Within r2SCAN, Cl at the (11-24)[1-100] symmetric tilt grain boundary in hcp Ru (substituting for Ru, 3.1 solute atoms per nm²) is found to have a minimum Cl-Ru internuclear distance of 2.30 Å, a q_Bader(Cl solute) of -0.55 e and a grain boundary expansion relative to the clean boundary, measured along the boundary normal of 0.02 Å.